| formula | case | functional | remark | E_bind(F) referenced to F interstitial 5.3 Å deep in a-SiO2, EF = EV of Si0.75Ge0.25, positive for binding [eV] | energy gained by binding F, relative to interstitial F 5.3 Å into a-SiO2, for EF at the centre of the Si0.75Ge0.25 gap [eV] | F passivation (binding) energy vs. interstitial F at 5.3 Å depth in amorphous SiO2, EC − EF = 0 in Si0.75Ge0.25, positive if bound [eV] |
|---|---|---|---|---|---|---|
| O dangling bond (backed by one Si) with added F near the interface of SiO2 on Si0.75Ge0.25(001) strained to Si | 5.4 Å into the amorphous SiO2 from interface 1 | DFT (r2SCAN) | one site in one model; the site was built around H, so may be tight; a lower structure may be missing; the passivant doesn't stay bonded at the defect; the defect moves or rebonds away from this site; not checked against measurements | -0.64 | -0.92 | -1.21 |